Calculated properties

[r2SCAN] cubic Cu2O (space group Pn-3m), H(i)-Zn(Cu) associate, q = 0: q_Bader(Cu) for one atom 3.4 Å from the defect center = 0.55 e, q_Bader(O) for one atom 3.4 Å from the defect center = -1.10 e
[r²SCAN on r²SCAN+rVV10 geometries] (101) surface of α-cristobalite SiO2 with a single-silanol density of 4.9 nm⁻², Cu atom (in C5H7CuO2; bonded to 2 O, and to O of the surface) of the adsorbed product of the step O-H* + Cu(acac)2 → O-Cu(acac)* + Hacac, at a coverage of 0.61/nm² (remark: the product may have lower forms): ground-state partial charge on Cu from Bader analysis = 1.17 e, ground-state spin moment localized on Cu = 0.63 μ_B
[r2SCAN] excess Cu atom in non-crystalline HfAl2O5, charge state +1, averaged over cells (remark: a learned potential made the glass): Bader charge of copper (Cu) at the saddle point of the diffusion hop = 0.60 e, total magnetic moment at the transition state of migration = 0.0 μ_B, nearest-neighbour distance of Cu at the migration saddle point = 1.94 angstrom, E_strain(TS) of the amorphous host, migration = 1.02 eV
[r²SCAN on r²SCAN+rVV10 geometries] HfO2(-111) (monoclinic, hydroxylated, 2.3 terminal OH nm⁻² + 2.3 bridging OH nm⁻²), Cu atom (in C5H12CuSi; bonded to 2 C, and to 2 O of the surface) of the adsorbed product of the step O-H* + Cu(hfac)(vtms) → O-Cu(vtms)* + Hhfac (vtms = vinyltrimethylsilane), at a coverage of 0.76/nm² (remark: the product may have lower forms): ground-state partial charge on Cu from Bader analysis = 0.77 e, Bader charge on core-ionised Cu, counting the hole's positive charge = 1.25 e, number of electrons gained by the adsorbate on core-hole formation from Bader analysis, which overestimates the charge transfer = 0.16
[r²SCAN on r²SCAN+rVV10 geometries] bare (100)-oriented copper surface, surface Cu atom (bonded to 8 Cu, and to I of the adsorbate; 0.1 Å above the adsorbate-free surface's top heavy atom; one of 6 alike) beside reacted SiH2I2 (split into SiH2 (on Cu) and 2 × I (on Cu)), at a coverage of 0.99/nm² (remark: other products may be lower): ground-state partial charge on Cu from Bader analysis = 0.07 e, Bader charge on core-ionised Cu, counting the hole's positive charge = 0.55 e, initial-state ΔBE(Cu 2p3/2) range across like atoms (max − min) = 0.09 eV
[r2SCAN] cubic AlOs (space group Pm-3m), vacancy-mediated copper diffusion, substitutional on the Al site, paired with V_Al: Bader charge on Cu at the saddle point = -0.93 e, m_Cu at the TS = 0.01 μ_B, transition-state relaxation volume = 0.8 Å³, shortest Cu-Al interatomic distance at the saddle point = 2.31 angstrom, shortest Cu-Os interatomic distance at the saddle point = 2.60 angstrom